Calculated properties

## a-InGaZnO4 model prepared by cooling at 3 K/ps, O atom (bonded to 1 In and 3 Zn at 1.98 to 2.06 Å), undefected host, quenched structure no. 2
LAK on r2SCAN geometries results
remark: such values missed their lab check; a learned potential made the glass
electric quadrupole coupling constant C_Q of the O-17 nucleus: -2.51 MHz